Calculated properties

compound & case & functional & mean distance from Be to 4 P neighbours (for the defect's Be, 64-site cell, one k-point) [Å] \\
\hline
indium monophosphide (InP) & Be at the In position (BeIn), tetrahedral T$_d$ center with net charge -1 & PBEsol at r2SCAN's lattice & 2.264 \\